PBEsol + a Boltzmann size-effect model predicts that TaIr (Pmma) (averaged over orientations, single crystal with fully diffuse surfaces) (remark: not checked against measurements; its bulk resistivity comes from a calculation that missed its lab check; the lattice has imaginary phonons at 295 K in one or more functionals) has a square-wire resistivity at 295 K and 5 nm linewidth of 51.5 micro-ohm cm, a square-wire resistivity at 295 K and 10 nm linewidth of 41.4 micro-ohm cm, a square-wire resistivity at 295 K and 20 nm linewidth of 36.6 micro-ohm cm and a square-wire resistivity at 295 K and 50 nm linewidth of 33.8 micro-ohm cm.
r2SCAN + a Boltzmann size-effect model gives tetragonal MoB ((110) top surface, current in that plane and perpendicular to [1-10], single crystal with fully diffuse surfaces) (remark: not checked against measurements; its bulk resistivity comes from a calculation that missed its lab check) a square-wire resistivity at 295 K and 5 nm linewidth of 46.8 micro-ohm cm, a square-wire resistivity at 295 K and 10 nm linewidth of 31.0 micro-ohm cm and a square-wire resistivity at 295 K and 20 nm linewidth of 23.3 micro-ohm cm.
r2SCAN + a Boltzmann size-effect model gives Pd3Be (Cmcm) ((101) top surface, current in that plane and perpendicular to [10-1], single crystal with fully diffuse surfaces) (remark: not checked against measurements; its bulk resistivity comes from a calculation that missed its lab check) a square-wire resistivity at 295 K and 5 nm linewidth of 34.0 micro-ohm cm, a square-wire resistivity at 295 K and 10 nm linewidth of 19.4 micro-ohm cm and a square-wire resistivity at 295 K and 20 nm linewidth of 12.2 micro-ohm cm.
r2SCAN + spin-orbit coupling + a Boltzmann size-effect model gives Lu2Ni2In (Cmmm) (averaged over orientations, single crystal with fully diffuse surfaces, with the a axis shorter than b) (remark: not checked against measurements; its bulk resistivity comes from a calculation that missed its lab check) a square-wire resistivity at 295 K and 5 nm linewidth of 57.5 micro-ohm cm, a square-wire resistivity at 295 K and 10 nm linewidth of 38.3 micro-ohm cm, a square-wire resistivity at 295 K and 20 nm linewidth of 28.7 micro-ohm cm and a square-wire resistivity at 295 K and 50 nm linewidth of 23.3 micro-ohm cm.
r2SCAN + a Boltzmann size-effect model gives ScPtGa (Pnma) ((100) top surface, current in that plane and perpendicular to [010], single crystal with fully diffuse surfaces) (remark: not checked against measurements; its bulk resistivity comes from a calculation that missed its lab check) a square-wire resistivity at 295 K and 5 nm linewidth of 81.8 micro-ohm cm, a square-wire resistivity at 295 K and 10 nm linewidth of 61.4 micro-ohm cm and a square-wire resistivity at 295 K and 20 nm linewidth of 51.1 micro-ohm cm.
r2SCAN + a Boltzmann size-effect model gives Pd2In (Pnma) ((010) top surface, current in that plane and perpendicular to [100], single crystal with fully diffuse surfaces) (remark: not checked against measurements; its bulk resistivity comes from a calculation that missed its lab check) a square-wire resistivity at 295 K and 5 nm linewidth of 19.7 micro-ohm cm, a square-wire resistivity at 295 K and 10 nm linewidth of 13.5 micro-ohm cm and a square-wire resistivity at 295 K and 20 nm linewidth of 10.3 micro-ohm cm.